## intermetallic Ca2Pt2Sn (Immm, #71), (100) slab, 8.9 Å film
r2SCAN+SOC results
DOS near E_F (about ±0.2 eV): 0.648 states/eV per atom

## V2Si2O7 (Fd-3m, #227)
SOGGA11 results
maximum local spin moment: 1.869 μB

## Sc5O2 (scandium oxide) (P-1, #2), vanadium replacing Sc (site 3 of 3), 1 in 20
BLYP results
remark: doubtful: it includes the strain energy of another functional's geometry
substitutional energy: 1.2 eV

## intermetallic Co4Ni5 (I4/mmm, #139), (001) slab, 5.2 Å film
r2SCAN+rVV10 results
remark: doubtful: it includes the strain energy of another functional's geometry
E_surf: 2.8 J m-2

## intermetallic ScPdGa (P-6m2, #187), (11-20) slab, 6.5 Å film
r2SCAN results
E_surf: 1.7 J m-2

## Ca4Bi2AsPO12 (Cm, #8)
OFR2 results
conduction-band effective mass: 0.88 m₀

## Y2Sc4InN7 (R-3m), neutral Sc vacancy (site 2 of 2), 42-atom cell, from the pure elements
r2SCAN results
defect formation energy: 10.1 eV

## intermetallic Pt3Cu2Al3 (P4mm, #99), Au_Cu (next to 8 Al and 4 Pt), 1 in 8
r2SCAN results
substitutional energy: -0.3 eV

## In2Al3PAs4 (I-4m2, #119), neutral V_Al (next to 2 As and 2 P), 30-atom cell, from the pure elements
PBEsol results
defect formation energy: 4.2 eV

## Zr4CuAs (zirconium copper arsenide) (P4/mcc, #124)
r2SCAN results
a: 6.545 Å
unit cell dimension c: 5.471 Å
D_calc: 7.133 g/cm³
mean distance to the closest neighbouring atom: 2.784 Å
shortest interatomic distance: 2.736 Å

## HfMoGe (Pnma)
r2SCAN+SOC results
DOS near E_F (about ±0.4 eV): 0.411 states/eV per atom

## LaIrO4 (lanthanum iridium oxide) (P21/c, #14), (001) slab, 11.1 Å film
PBEsol results
DOS near E_F (about ±0.2 eV): 0.543 states/eV per atom

## wurtzite MgSe (P63mc), Bi substituting for Mg, 1 in 24
r2SCAN0 results
calculated E_gap (HOMO-LUMO): 2.347 eV
net μ_spin per cell: 1 μB
maximum local spin moment: 0.394 μB

## RbCo2Se2 (rubidium cobalt selenide) (I4/mmm, #139), Te_Se, 1 in 10
LDA results
remark: doubtful: it includes the strain energy of another functional's geometry
substitutional energy: 0.7 eV

## Ti2CoIrGe2 (Pmc21)
HSE06 results
enthalpy of formation: -0.7 eV per atom

## intermetallic Sc2Ni9Ga (P4/mmm, #123), Zn_Ni (site 3 of 4), 1 in 36
r2SCAN+rVV10 results
DOS near E_F (about ±0.4 eV): 0.606 states/eV per atom
spin polarization near the Fermi level: -46.66 %
net μ_spin per cell: 6.625 μB
maximum local spin moment: 0.454 μB

## B2 PdAl (Pm-3m), Co substituting for Al, 1 in 16
HSEsol results
DOS near E_F (about ±0.4 eV): 0.266 states/eV per atom
spin polarization near the Fermi level: -0.50 %
maximum local spin moment: 2.104 μB

## Pt2Cu5Ge (platinum copper germanide) (Pbam, #55), (100) slab, 7.9 Å film
PBEsol results
DOS near E_F (about ±0.2 eV): 0.306 states/eV per atom

## Zr4AsSe3S2 (C2/m, #12)
r2SCAN results
enthalpy of formation: -1.6 eV per atom

## intermetallic Ga8Al3 (C2/m, #12), (100) slab, 4.3 Å film
PET-OMAD-S (machine-learned potential) results
E_surf: 0.6 J m-2

## Ba3SrSn2O8 (barium strontium tin oxide) (Cm, #8)
r2SCAN results
remark: doubtful
hole effective mass m_h* harmonically averaged over directions: 1.509 m₀

## MgAg2SiTe2S2 (C2)
PET-MAD-S 1.6+D3(BJ) (machine-learned potential) results
G_VRH: 14.70 GPa
polycrystalline Young's modulus (Hill): 40.22 GPa
ω_max(Γ) of the simulation cell: 485.1 1/cm
energy of mixing ΔE_mix (reference states: MgAg2SiTe4 and MgAg2SiS4, both in space group I-42m): 16.52 meV atom⁻¹
ν_H: 0.368
polycrystalline longitudinal sound velocity: 3.827 km/s

## silver metaborate (C2/c, #15), (001) slab, 3.8 Å film
HSE06 results
calculated lowest direct bandgap: 4.574 eV

## Zr5Si3 (zirconium silicide) (Fmmm, #69), Ge_Si (9-fold site), 1 in 12
PET-OMat-S (machine-learned potential) results
substitutional energy: 0.3 eV